DFT results

## iridium diboride (space group Pmmn, #59)
PET-OMat-S (machine-learned potential) results
compression modulus: 265 GPa

## CdZn₄S₃Se₂ (space group I4̄m2, #119)
PET-MAD-S 1.6 (machine-learned potential) results
volume: 21.8 Å³ per atom

## Ti₂InN (space group R3m, #160), (112̄0)-plane biaxial strain: -1.5%
r2SCAN meta-GGA results
volume: 14.1 Å³ per atom

## YLuSb (space group P4/nmm)
r2SCAN meta-GGA results
volume: 27.2 Å³ per atom

## CaCdTi₄O₈ (space group Amm2, #38)
DFT-LDA results
remark: doubtful: it includes the strain energy of another functional's geometry
E_form: -3.08 eV atom⁻¹

## TaMo6 (space group R-3m)
PET-MAD-S 1.6 (machine-learned potential) results
lowest q = 0 optical phonon frequency ν_opt (minus sign if imaginary): 129.1 1/cm

## Cs₂RbKCd₄Sb₄ (space group C2/m, #12), 6 GPa
PBE0 results
remark: doubtful: the cell's symmetry or starting geometry may have kept it from a lower structure
computed VBM–CBM gap: 0.82 eV

## Hf₃VNi₄ (space group P4/mmm, #123)
MACE-MPA-0 (machine-learned potential) results
Hill shear modulus: 38.03 GPa
Young's modulus (Voigt–Reuss–Hill average): 104.7 GPa
C11: 175.6 GPa
C12: 122.4 GPa
C13: 125.1 GPa
C33: 179.2 GPa